First-principles data

Formula & Space group & Case & Theory & Surface energy σ [J m⁻²] \\
\hline
β-Ca2SiO4 & P21/c & (010) surface & r²SCAN & 1.0 \\
monoclinic MnW$_{15}$B$_{16}$ (021) & C2, #5 & - & r²SCAN & 3.3 \\